formula, symmetry, functional, result
tetragonal Ag4SbSe5, "I4/m, No. 87", r2SCAN meta-GGA, imaginary part of the interband dielectric function at 3 eV 11; imaginary part of the interband dielectric function at 5 eV 8.0
hexagonal InN2STi4, "P-6m2, No. 187", r2SCAN meta-GGA, imaginary part of the interband dielectric function at 0.5 eV 54; imaginary part of the interband dielectric function at 0.75 eV 33; imaginary part of the interband dielectric function at 1 eV 29; imaginary part of the interband dielectric function at 1.25 eV 31; imaginary part of the interband dielectric function at 1.5 eV 23; imaginary part of the interband dielectric function at 2 eV 20
Co4ZnGe6, I-42m, r2SCAN meta-GGA, imaginary part of the interband dielectric function at 0.5 eV 36; imaginary part of the interband dielectric function at 0.75 eV 26; imaginary part of the interband dielectric function at 1 eV 16; imaginary part of the interband dielectric function at 1.25 eV 17; imaginary part of the interband dielectric function at 1.5 eV 18; imaginary part of the interband dielectric function at 2 eV 15
tetragonal GeMg2Rh4Sn, "P4/mmm, No. 123", r2SCAN meta-GGA, imaginary part of the interband dielectric function at 3 eV 12; imaginary part of the interband dielectric function at 5 eV 10
tetragonal CaInYZn, "P4mm, No. 99", r2SCAN meta-GGA, imaginary part of the interband dielectric function at 0.5 eV 44; imaginary part of the interband dielectric function at 0.75 eV 27; imaginary part of the interband dielectric function at 1 eV 19; imaginary part of the interband dielectric function at 1.25 eV 15; imaginary part of the interband dielectric function at 1.5 eV 15; imaginary part of the interband dielectric function at 2 eV 21
monoclinic KPb2Pt2, "C2/m, No. 12", r2SCAN meta-GGA, imaginary part of the interband dielectric function at 0.5 eV 48; imaginary part of the interband dielectric function at 0.75 eV 43; imaginary part of the interband dielectric function at 1 eV 30; imaginary part of the interband dielectric function at 1.25 eV 21; imaginary part of the interband dielectric function at 1.5 eV 19; imaginary part of the interband dielectric function at 2 eV 15
hexagonal BGeMo2, "P63/mmc, No. 194", r2SCAN meta-GGA, imaginary part of the interband dielectric function at 0.5 eV 30; imaginary part of the interband dielectric function at 0.75 eV 19; imaginary part of the interband dielectric function at 1 eV 15; imaginary part of the interband dielectric function at 1.25 eV 21; imaginary part of the interband dielectric function at 1.5 eV 23; imaginary part of the interband dielectric function at 2 eV 21
orthorhombic Ba2InSb2, "Cmc21, No. 36", r2SCAN+rVV10, imaginary part of the interband dielectric function at 0.5 eV 4.3; imaginary part of the interband dielectric function at 0.75 eV 3.7; imaginary part of the interband dielectric function at 1 eV 6.7; imaginary part of the interband dielectric function at 1.25 eV 6.9; imaginary part of the interband dielectric function at 1.5 eV 8.0; imaginary part of the interband dielectric function at 2 eV 7.2